Computed values

We ran DD-PBE0 on HSE06 geometries on the Li-Zr pair (Li_Ga–Zr_Ga) in β-gallium sesquioxide (charge 0, spin 1/2, on the Ga site with 4 O at a mean 1.84 Å and the Ga site with 6 O at a mean 2.00 Å, about C1 symmetry, nucleus: Li with 4 O at 1.86 to 1.94 Å, part of the defect, 1.94 Å from the atom with the most spin) and found that its isotropic hyperfine constant a(⁷Li) is -3.00 MHz, its ⁷Li dipolar hyperfine coupling T (A∥ = a_iso + 2T) is 2.90 MHz, its ⁷Li quadrupolar coupling constant CQ is -0.16 MHz and its site spin magnetisation (Voronoi-cell integration) is -0.003 electrons.

We ran r2SCAN on HSE06 geometries on the Mn-Li pair (Mn_Ga–Li_i) in hexagonal gallium mononitride (charge +1, spin 2, about C1 symmetry, nucleus: Li with 3 N at 1.93 to 1.97 Å, 5 Ga at 2.33 to 2.44 Å and 1 Mn at 2.35 Å, part of the defect, 2.35 Å from the atom with the most spin) and found that its isotropic hyperfine constant a(⁷Li) is 1.21 MHz, its ⁷Li dipolar hyperfine coupling T (A∥ = a_iso + 2T) is 2.32 MHz, its ⁷Li quadrupolar coupling constant CQ is -0.17 MHz and its site spin magnetisation (Voronoi-cell integration) is 0.025 electrons.

When the Li-Ti pair (Li_Mg–Ti_Mg) in rock-salt magnesium monoxide (charge 0, spin 1/2, about Cs symmetry, nucleus: Li with 6 O at 2.08 to 2.24 Å, part of the defect, 3.0 Å from the atom with the most spin) is calculated with PBEsol on HSE06 geometries, the isotropic hyperfine constant a(⁷Li) is -0.12 MHz, the ⁷Li dipolar hyperfine coupling T (A∥ = a_iso + 2T) is 1.06 MHz, the ⁷Li quadrupolar coupling constant CQ is -0.02 MHz and the site spin magnetisation (Voronoi-cell integration) is 0.001 electrons.